1. vapor-phase conversion of Sc(C2H5)Cl2 and Zn(C2H5)2 into Sc(C2H5)2Cl and Zn(C2H5)Cl by exchange of ligands: ωB97M-V//ωB97X-D3(BJ) (remark: not checked against measurements) ΔH_rxn at 298 K 60.7 kJ mol⁻¹, free enthalpy of reaction Δ_rG at 100 °C and 1 bar 63.0 kJ mol⁻¹, free enthalpy of reaction Δ_rG at 200 °C and 1 bar 63.6 kJ mol⁻¹, free enthalpy of reaction Δ_rG at 300 °C and 1 bar 64.1 kJ mol⁻¹, free enthalpy of reaction Δ_rG at 400 °C and 1 bar 64.7 kJ mol⁻¹
2. amorphous In-Zn oxide (In:Zn = 1:1), O atom (bonded to 3 In and 1 Zn; 3.64 Å from the defect) at interstitial H (charge -1; as a hydroxyl; nearest metals Zn at 2.3 Å, In at 2.5 Å, Zn at 2.5 Å, Zn at 2.7 Å and In at 3.0 Å): DFT (r2SCAN) (remark: such values missed their lab check; a learned potential made the glass; it may ionize in a larger cell; metals trap two of the electrons, and in HSE06 such forms are almost never as stable as charge +1; includes a lasting rearrangement of the glass; the sign means little, as η is near 1) ¹⁷O C_Q 1.57 MHz, η (EFG) 0.97
3. Al3Ti (No. 139), diffusion of interstitial phosphorus, via a kick-out step in which P replaces a lattice Al atom: r2SCAN+rVV10 on rescaled r2SCAN geometries (remark: not checked against measurements) classical energy barrier to three-dimensional migration (no ZPE) 1.52 eV, migration energy E_m for three-dimensional diffusion including r2SCAN ZPE 1.51 eV
4. ordered Hf0.5Zr0.5O2 (No. 7), chromium replacing hafnium, polar orthorhombic phase, Hf and Zr in alternate (001) planes, charge -2, spin 2, about C1 symmetry, nucleus: O with 1 Hf at 2.01 Å, 1 Cr at 2.09 Å and 1 Zr at 2.11 Å, 2.09 Å from the atom with the most spin: hybrid DFT (HSE06) Fermi contact hyperfine coupling a_iso of ¹⁷O 1.62 MHz, ¹⁷O dipolar hyperfine coupling T (A∥ = a_iso + 2T) 0.35 MHz, e²qQ/h for ¹⁷O 1.72 MHz, quadrupole asymmetry parameter 0.59, spin density integrated over the atom's Voronoi cell 0.023 electrons, integrated s spin density inside the atomic PAW sphere -0.001 electrons
5. Al adatom on Al(111), 1.5% biaxial compression: transition-state theory on RPBE with r2SCAN+rVV10's prefactor (remark: not checked against measurements; only a scale, as the barrier is under 3 kT) hop frequency per pathway in the easiest direction at 25 °C 1.1e+12 s⁻¹, hop frequency per pathway in the easiest direction at 100 °C 1.4e+12 s⁻¹, hop frequency per pathway in the easiest direction at 250 °C 1.8e+12 s⁻¹, hop frequency per pathway in the easiest direction at 400 °C 2e+12 s⁻¹
6. amorphous Al2O3 with 7.2 OH/nm², band of the bend of OH bonded to two Al (the 2nd highest in wavenumber of 4 such; one mode per cell) at the reacting site after the step O-H* + HfCl4 → O-HfCl3* + HCl, computational cell 1.1 nm² in area: DFT (PBEsol) (remark: such values missed their lab check in r2SCAN+rVV10; one small patch, and a learned potential made the glass; other bonds also changed, which the equation doesn't show; the product may have lower forms) harmonic frequency ω 1087 cm-1
7. NV (No. 187), lanthanum diffusion via vacancies, replacing vanadium, with a vanadium-site vacancy as its partner: DFT (r2SCAN) (remark: not checked against measurements; a structure wasn't relaxed in its final electronic state; activation energies built on it missed their lab check) barrier to migration parallel to the (001) plane 3.44 eV, E_m (3D), upper bound 3.95 eV, highest saddle-point energy for solute jumps, relative to the most stable solute–vacancy pair 0.93 eV
8. the reaction Ru(acac)2(CO)2(g) + AlH(CH3)2(g) → RuAl(s) + 2 CHCCCH(g) + 6 CO(g) + 17/2 H2(g), acac: acetylacetonate: optB88-vdW//rev-vdW-DF2 (remark: this method missed its lab check, putting depositions too far uphill) ΔE_elec of reaction 16.52 eV, free energy change of the reaction at 200 °C, 1 bar of each gas 4.84 eV, free energy change of the reaction at 300 °C, 1 bar of each gas 2.85 eV, free energy change of the reaction at 400 °C, 1 bar of each gas 0.85 eV
9. wurtzite BeO (No. 186), titanium in an interstitial position: hybrid DFT (HSE06) (remark: a lower state may be missing; the guest may have taken a host atom's site; this method missed its lab check on levels) ZPL position for hole capture by a center of charge +1 5.30 eV, relaxation energy E_rel (hole capture, initial charge +1) 1.39 eV, mean phonon energy ħω for hole capture at q = +1 106 meV, lower bound on the HR factor for hole capture at charge +1 13.1, classical barrier for nonradiative hole capture in charge state +1 2.74 eV, vertical emission energy for radiative hole capture by the +1 state 3.91 eV
10. AlN (No. 186), (10-10) cleavage with Cd replacing Al atoms at the fracture plane, wurtzite phase, Cd areal density 1.62 nm⁻², i.e. 1 per 4 in-plane primitive cells, no net charge, cleavage between atomic layers separated by 1.79 Å, mixed Al/N termination on each side: DFT (r2SCAN) largest site magnetic moment with the two halves moved rigidly far apart 0.48 μ_B
11. β-N4Si3, complex of a silicon antisite on the nitrogen site and aluminum replacing silicon, charge +1, spin 1/2, on the N site with 3 Si at a mean 1.73 Å, about C1 symmetry, nucleus: Al with 3 N at 1.77 to 1.79 Å and 1 Si at 2.49 Å, part of the defect, 2.49 Å from the atom with the most spin: r2SCAN on HSE06 geometries (remark: this charge is never the stable one; the isotropic part lacks core polarization) ²⁷Al isotropic hyperfine coupling constant -4.73 MHz, axial part b of the aluminum-27 hyperfine interaction (A∥ = A_iso + 2b) 8.81 MHz
12. amorphous Al2O3 on amorphous SiO2, Al atom (bonded to 2 H at 1.75 to 1.87 Å and 4 O at 1.84 to 1.91 Å; bonded to the added H; 0.3 Å into the amorphous Al2O3 from the interface) at an O vacancy with added 2 H (charge 0; 1.3 Å into the amorphous Al2O3 from the interface) in a stack: PBEsol ΔSCF on HSE06 geometries (remark: atoms' shifts narrowly missed their lab check; one small model of the interface; the frozen core made Al's shifts 12% off in test molecules) Al 2p chemical shift from the average binding energy in the bulk-like region of the amorphous Al2O3 in the absence of the defect -0.03 eV, aluminum 2p chemical shift excluding final-state screening, referred to the average photoemission line inside the amorphous Al2O3 film without the defect 0.15 eV, core-hole screening part of the aluminum 2p XPS peak shift from the mean position inside the defect-free amorphous Al2O3 layer -0.18 eV
13. water molecule taken up intact or as two OH groups by an amorphous oxide of indium, gallium and zinc in the atomic ratio 1:1:2, at a site beside a void where it rests at charge 0 as two hydroxyls, with O bonded to Zn at 2.06 Å, Zn at 2.08 Å, In at 2.18 Å, and O bonded to Ga at 1.90 Å, Zn at 2.07 Å: HSE06 (relaxed in HSE06) (remark: a learned potential made the glass; not checked against measurements, and a related check on crystals missed; one site in one model; includes a lasting rearrangement of the glass) energy of the dissociated state (two OH groups) relative to the molecular state -0.63 eV
14. the reaction Pt(CH3)(Cp)* → Pt(CH3)* + (Cp)* on Pt(111): RPBE//rev-vdW-DF2 (remark: this method puts whole depositions too far uphill; an adsorbate's ring lies on the surface, and has nearly left its metal) reaction energy E_rxn, non-interacting separate adsorbates -0.22 eV
15. AlSb (F-43m), Cd on Al's site at the Al core of the 90° Shockley partial, Burgers vector 1/6⟨112⟩, line along ⟨110⟩, glide plane (111), core structure: glide set, with the double-period reconstruction, one defect per 17.5 Å of line: dielectric-dependent r2SCAN hybrid on r2SCAN geometries (remark: the same calculation in r2SCAN missed its lab check in Si; includes the potential of a charged line, which depends on the cell) segregation energy to the dislocation for charge state -1, sign chosen so that positive means attraction 0.07 eV
16. hydrogen interstitial (H_i) in amorphous In-Si oxide with In:Si = 5:1, number of atoms: 155, sample index: 1: HISS (remark: a learned potential made the glass; not checked against measurements) charge transition level ε(+1/-1) below the CBM using the lowest-energy site of each charge state (-1 state restricted to the hydride) -0.49 eV, energy separation E_C − E_T for the +1/-1 transition between the lowest-energy sites of the two charge states -0.38 eV
17. a-InGaZnO (In:Ga:Zn = 1:4:1), O atom (neighbours Ga at 1.84 Å (which has 5 O), Ga at 1.89 Å (5 O), Ga at 2.01 Å (6 O)), pristine, quenched model 3: r2SCAN ΔSCF (remark: not checked against measurements; a learned potential made the glass) XPS chemical shift ΔE_b of the O 1s level relative to its mean in the defect-free film -0.41 eV
18. Ir growth on Ir(100) by thermal ALD, half-cycle A: IrF6, half-cycle B: SiH4, doses: 10 Pa for 2 s then 100 Pa for 10 s, with 5 s purges: a mean-field microkinetic model on RPBE//rev-vdW-DF2 (worse than guessing on published processes) (remark: this model missed its lab check; some by-products' volatility is assumed) lowest deposition temperature within the ALD window, scanned from 50 to 400 °C 275 °C
19. aqueous [Hf(C6H4NO2)(OH)3(H2O)2], capped octahedral, singlet, ligand bound by 1 carboxyl O and 1 ring N; ligand, in any protonation state: picolinate: B3LYP-D4/C-PCM with 12 explicit outer waters mean hafnium–carboxyl oxygen bond length 2.225 Å, d_av(Hf–N_ring) 2.408 Å, average Hf–O distance to the hydroxo ligands 2.066 Å, mean Hf–O(water) bond distance 2.303 Å, number of H-bonds donated to outer-shell waters 6, count of accepted hydrogen bonds from outer-sphere water 7
20. bond-breaking step HCHO* → CH2* + oxygen adatom on rhodium (111) with a preadsorbed CH2CHCH2 density of 3.0 nm⁻², slab area 1.01 × 10⁻¹⁴ cm² per cell: rev-vdW-DF2 (remark: this method missed its lab check on clean surfaces' barriers; any barrier to entering the layer is left out) E_a,app (from the gas-phase reactant) 0.00 eV
21. Al3Ir (No. 194), complex of an iridium monovacancy and oxygen in an interstitial position: RPBE + defect scattering theory (remark: not checked against measurements; the lattice has imaginary phonons in one or more functionals; a host atom left its site as it relaxed; may depend on the cell's size) average residual resistivity per at.% over crystal directions, dilute limit 76.0 μΩ cm per at.%
22. diffusion of copper in bulk ruthenium: r2SCAN+rVV10 (remark: the same calculation in r2SCAN missed its lab check) substitutional Cu energy relative to the most stable Cu site there 0.00 eV, energy of the Cu–vacancy complex on Ru sites above the most stable Cu configuration there 2.79 eV
23. N diffusing outward at the Si-terminated (112) surface of MoSi2 (tetragonal), initial state: most stable site 2.15–4.3 Å deep, final state: most stable subsurface site down to 2.15 Å, moving atom: the most weakly adsorbed of 4 N per cell (4.8 nm⁻²), others remain adsorbed: RPBE on rescaled rev-vdW-DF2 geometries (remark: not checked against measurements; not the effective barrier, as the route passes a lower minimum that would trap the atom) energy of the saddle point relative to the starting site, without zero-point energy 0.52 eV
24. alpha-quartz O2Si, complex of hydrogen in an interstitial position and sulfur replacing oxygen, μ_tot(q = +1) = 0 μB, μ_tot(q = 0) = 1 μB, q = 0 in a metastable atomic configuration: DFT (r2SCAN) (remark: one charge is never the lowest (negative U); this method missed its lab check) (0/+) donor level above the valence band 4.88 eV, (0/+) donor level below the conduction band 1.73 eV
25. aqueous-phase oxidation of the germanium–hydrogen bond of Ge(GeH3)F2-H, a cluster representing germanium, by peroxyacetic acid, stepwise oxidation mechanism, 3 additional explicit waters, etchant concentration 1 mol/L: ωB97M-V/SMD//B3LYP-D4 (remark: this method missed its lab check) electronic complexation energy (reactant complex minus separated reactants) -31.8 kJ mol⁻¹, electronic energy of TS1 (Ge–O bond formation and H transfer) relative to the separated reactants -14.9 kJ mol⁻¹, electronic energy of the intermediate adduct with respect to the isolated reactants -14.7 kJ mol⁻¹, product complex (PC) electronic energy relative to infinitely separated reactants -431.1 kJ mol⁻¹
26. SiH3Cl adsorbate on the Co/Si-terminated CoSi(100) slab with a pre-existing Si adlayer of 13.7 atoms nm⁻², slab area 1.17 × 10⁻¹⁴ cm² per cell: RPBE//rev-vdW-DF2 (remark: the same calculation in rev-vdW-DF2 missed its lab check on clean surfaces; it may split as it lands; it binds differently on the clean surface) weakening of adsorption relative to the clean surface (positive if weaker) 0.92 eV
27. product complex of the gas-phase protolysis Rh(Me-amd)(CO)2 + CH3SH → Rh(CH3S)(CO)2 + HMe-amd, singlet; HMe-amd: N,N'-dimethylacetamidine, Me-amd: N,N'-dimethylacetamidinate: ωB97X-D3(BJ) distance between the Rh and N atoms whose bond is broken in the reaction 2.11 Å, rhodium-nitrogen bond order from Mayer analysis for the bond that the reaction breaks 0.36, distance between the H and S atoms whose bond is broken in the reaction 2.91 Å, hydrogen-sulfur bond order from Mayer analysis for the bond that the reaction breaks 0.02, Rh–S distance (bond formed in the reaction) 2.31 Å, MBO of the Rh–S bond that forms in the reaction 0.87
28. near-interfacial O_i defect in an a-Al2O3/a-InGa3Zn2O8 stack, on the a-InGa3Zn2O8 side, 6.9 Å from interface 2, bonds: 2 O at charge +2, 1 Ga and 2 In at charge -2: TASK (remark: one site in one model; includes a wider rearrangement of the stack; the defect moves or rebonds away from this site; its depth differs with its charge; the same calculation in HSE06 missed its lab check) 0/-2 CTL referenced to the VBM of amorphous InGa3Zn2O8 0.40 eV
29. polar orthorhombic (Pca21) Hf0.5Zr0.5O2 with Lu on 6.25% of the cation sites and compensating vacancies on 1.56% of the O sites, in-plane lattice fixed to the polar phase's (111) plane at -2% biaxial strain, most stable orientation of this phase, one Hf15Zr15Lu2O63 special quasirandom structure: r2SCAN+rVV10 average Bader charge of Lu 2.20 e, average Bader charge of Hf 2.72 e, average Bader charge of Zr 2.68 e, average Bader charge of O -1.36 e
30. surface step Si2H6* + Cl* → SiH3SiH2* + HCl* on the Si-terminated Mo3Si(110) surface carrying 8.9 preadsorbed Cl per nm², slab area 1.35 × 10⁻¹⁴ cm² per cell: optB88-vdW//rev-vdW-DF2 (remark: the same calculation in rev-vdW-DF2 missed its lab check on clean surfaces' barriers; an adsorbed state may be short-lived; the layer rearranges into a higher form than its reference, and a lower one may exist; the barrier may be too high, as the path starts above the reactants' lowest state; the surface itself rearranges) activation energy relative to the separately adsorbed reactants 1.76 eV
31. ZrO2 (polar orthorhombic, Pca2_1) with Sr on 3.12% of cation sites and O-site vacancies of which 1.56% of O sites are compensating and 3.12% uncompensated, zero external stress, random alloy modelled by one Zr31SrO61 SQS: DFT-LDA (remark: not checked against measurements) unit-cell dimension a 5.219 Å, cell length b 5.018 Å, c-axis lattice parameter 5.040 Å
32. As2Se3 with an amorphous structure, reaction As-Se + HCl → As-Cl + H-Se of one molecule with one As-Se bond, before gas exposure, at one 2.42 Å bond chosen for a low TS, where the attacked As is 3-fold coordinated by Se and the leaving Se is 2-fold coordinated by As with a bond angle of 105°: r2SCAN+rVV10 (remark: a learned potential made the glass) net charge on the attacked As by Bader partitioning 0.52 e, partial charge (Bader) on the leaving Se -0.31 e